Computed values

With derived from G0W0@r²SCAN, we obtain for BaAlSnH [P3m1, no. 156] a quasi-particle gap from single-shot GW of 1.19 eV.

With derived from G0W0@r²SCAN, we obtain for zinc-blende GaSb a quasi-particle gap from single-shot GW of 0.92 eV. As measured, it has a band gap of 0.7 eV (ZnS type, 298 K).

Calculations on RaThTe4 [P21, no. 4] (gap: G0W0, wavelength: 1064, thickness: 500) with derived from G0W0@r²SCAN yield a quasi-particle gap from single-shot GW of 0.73 eV.

With derived from G0W0@r²SCAN, we obtain for β-TeI [C2/m] a quasi-particle gap from single-shot GW of 1.41 eV. Experiment gives it a band gap of 0.78 eV (β, single crystal, thermal gap from conductivity, electrical conductivity vs temperature).